| Crystal | Method | Remark | Result |
|---|---|---|---|
| single-layer Sb2Te3 on an AuIn2 (111) electrode | r2SCAN+rVV10 with HSE06 band edges | this method failed a lab check: a barrier's change between two contacts, against spectra | Schottky barrier to the conduction band -0.210 eV; Schottky barrier to the valence band 0.944 eV |
| Pd (111) on top of BeSe (111)A | r2SCAN+rVV10 with HSE06 band edges | this method failed a lab check: a barrier's change between two metals on one substrate | Schottky barrier to the conduction band 1.99 eV; Schottky barrier to the valence band 1.34 eV |
| a-Y0.6Al0.4O1.09N0.27 on 4H-SiC | r2SCAN with hybrid band edges | a learned potential made the glass; this method failed a lab check: barrier for electrons | ΔE_c (Y0.6Al0.4O1.09N0.27 relative to 4H-SiC) 0.267 eV |
| Er3Si5/AlSb (001) stack | r2SCAN with HSE06 band edges | this method failed a lab check: a barrier's change between two contacts on one III–V crystal; this method failed a lab check: a barrier's change between two nitrides or other such compounds on Si or Ge; 4f levels left out | Schottky barrier to the conduction band 0.709 eV; Schottky barrier to the valence band 0.863 eV |
| monolayer SnSe on TiS2 | r2SCAN+rVV10 with HSE06 band edges | this method failed a lab check: a barrier's change between two contacts, against spectra | Schottky barrier to the conduction band 1.54 eV; Schottky barrier to the valence band 0.00356 eV |
| Fm-3m TiN(100) on Cmc21 Sr2Nb2O7(010) | r2SCAN+rVV10 with HSE06 band edges | this method failed a lab check: a barrier's change between two metals on one substrate | Schottky barrier to the conduction band -0.0563 eV; Schottky barrier to the valence band 4.11 eV |
| Os (0001)–monoclinic tungsten trioxide-type WO3 (−101) interface | r2SCAN+rVV10 with HSE06 band edges | - | Schottky barrier to the conduction band 0.0877 eV |
| TiSi (110) on top of Zn2SnO4 (100) [spinel (110)] | r2SCAN+rVV10 with HSE06 band edges | this method failed a lab check: a barrier's change between two metals on one substrate | Schottky barrier to the conduction band 0.0509 eV; Schottky barrier to the valence band 2.76 eV |
| V (110) on top of hexagonal GaN (11-20), coincidence cell 2 | r2SCAN+rVV10 with HSE06 band edges | this method failed a lab check: a barrier's change between two metals on one substrate | Schottky barrier to the conduction band 0.711 eV; Schottky barrier to the valence band 2.49 eV |
| Pm-3m RuAl(110) on Fm-3m NaCl(100), fit 2 | r2SCAN+rVV10 with HSE06 band edges | this method failed a lab check: a barrier's change between two metals on one substrate | Schottky barrier to the conduction band 2.39 eV; Schottky barrier to the valence band 4.29 eV |
| ScSi on Cd2SeTe(110) | r2SCAN with HSE06 band edges | this method failed a lab check: a barrier's change between two contacts on one III–V crystal; this method failed a lab check: a barrier's change between two nitrides or other such compounds on Si or Ge | Schottky barrier to the conduction band 0.0916 eV; Schottky barrier to the valence band 1.00 eV |
| Au (111) on top of LiNbO2 (0001) | r2SCAN+rVV10 with HSE06 band edges | this method failed a lab check: a barrier's change between two metals on one substrate | Schottky barrier to the conduction band 2.18 eV; Schottky barrier to the valence band 0.183 eV |
| Pbcn FeAl3Si2(001) on P4/nmm LaOBr(001) | r2SCAN+rVV10 with HSE06 band edges | this method failed a lab check: a barrier's change between two metals on one substrate | Schottky barrier to the conduction band 1.11 eV; Schottky barrier to the valence band 3.92 eV |
| In (101) on top of K3Sb (10-10), coincidence cell 2 | r2SCAN+rVV10 with HSE06 band edges | this method failed a lab check: a barrier's change between two metals on one substrate | Schottky barrier to the conduction band -0.231 eV; Schottky barrier to the valence band 1.10 eV |
| Ti3AlN (110) on top of BaSnO3 (110), coincidence cell 2 | r2SCAN+rVV10 with HSE06 band edges | this method failed a lab check: a barrier's change between two metals on one substrate | Schottky barrier to the conduction band -0.795 eV; Schottky barrier to the valence band 3.38 eV |
| Fm-3m LaBi(100) on Fm-3m Li3Sb(110), fit 2 | r2SCAN+rVV10 with HSE06 band edges | this method failed a lab check: a barrier's change between two metals on one substrate | Schottky barrier to the conduction band 0.544 eV; Schottky barrier to the valence band 0.484 eV |
| HoAs (100) on top of NaAlF4 (010) | r2SCAN+rVV10 with HSE06 band edges | this method failed a lab check: a barrier's change between two metals on one substrate; 4f levels left out | Schottky barrier to the conduction band 2.72 eV; Schottky barrier to the valence band 6.57 eV |
| NiSi2/BeTe (110) stack | r2SCAN with HSE06 band edges | this method failed a lab check: a barrier's change between two contacts on one III–V crystal; this method failed a lab check: a barrier's change between two nitrides or other such compounds on Si or Ge | Schottky barrier to the conduction band 1.74 eV; Schottky barrier to the valence band 0.665 eV |
| Sc3Si5/ZnS (001) stack | r2SCAN with HSE06 band edges | this method failed a lab check: a barrier's change between two contacts on one III–V crystal; this method failed a lab check: a barrier's change between two nitrides or other such compounds on Si or Ge | Schottky barrier to the conduction band 1.29 eV; Schottky barrier to the valence band 2.07 eV |
| Hf3Al3C5 (0001) on top of ZnSe (110) | r2SCAN+rVV10 with HSE06 band edges | this method failed a lab check: a barrier's change between two metals on one substrate | Schottky barrier to the conduction band 0.949 eV; Schottky barrier to the valence band 1.39 eV |
| TiN (100) on top of NdOCl (001) | r2SCAN+rVV10 with HSE06 band edges | this method failed a lab check: a barrier's change between two metals on one substrate; 4f levels left out | Schottky barrier to the conduction band 0.780 eV; Schottky barrier to the valence band 5.16 eV |
| V(110) on ZrO2(210) (polar orthorhombic hafnia structure) | r2SCAN+rVV10 with HSE06 band edges | - | Schottky barrier to the conduction band 1.15 eV |
| MnAs (10-10) on top of GaP (110) | r2SCAN+rVV10 with HSE06 band edges | this method failed a lab check: a barrier's change between two metals on one substrate | Schottky barrier to the conduction band 1.32 eV; Schottky barrier to the valence band 0.894 eV |
| MnSb (10-10) on top of BaZrO3 (110) | r2SCAN+rVV10 with HSE06 band edges | this method failed a lab check: a barrier's change between two metals on one substrate | Schottky barrier to the conduction band 0.799 eV; Schottky barrier to the valence band 3.88 eV |